Computed values

We ran PW91 on trigonal Ni2 S1 Se1 (space group P3m1) and found that its volume is 17.5 Å³ per atom.